First-principles data

When KCd5Cl11 in C2/m is calculated with r²SCAN+rVV10, the average QTAIM atomic volume of K is 22.9 Å³, the average QTAIM atomic volume of Cd is 16.7 Å³ and the average QTAIM atomic volume of Cl is 30.2 Å³.